First-principles data

K2B4BiPO12 (P-1, triclinic)
functional: HSE06
atomic volume: 12 Å³ per atom

AgCd2GaSe4 (Cm), (010) surface, 4.2 Å film
functional: r²SCAN+D4
CBM depth below vacuum: 3.7 eV

IrRuSc2 (Fm-3m, cubic)
functional: PBEsol
atomic volume: 16 Å³ per atom

CoCaSi (P4/nmm, tetragonal), (100) surface, d_slab = 5.8 Å
functional: r²SCAN
density of states N(E) averaged over approximately EF ± 0.2 eV: 0.576 states/eV per atom

Cu2Fe2La3Si4 (Immm, orthorhombic), neutral interstitial boron atom (B_i), 33-atom supercell, referenced to the pure elements
functional: PBEsol
E_f: 1.4 eV

NiCoAs (F-43m, cubic), (110) surface, d_slab = 7.6 Å
functional: LDA
density of states N(E) averaged over approximately EF ± 0.2 eV: 0.888 states/eV per atom

Be4Sn4P4BiSb3 (P1, triclinic)
functional: r²SCAN
energy of mixing ΔE_mix (reference states: BeSnPBi and BeSnPSb, both in space group Cc): 1.127 meV atom⁻¹

Ca4Se3 (R-3m, rhombohedral), (10-11) surface, d_slab = 10.6 Å
functional: r²SCAN
surface energy: 1.0 J m⁻²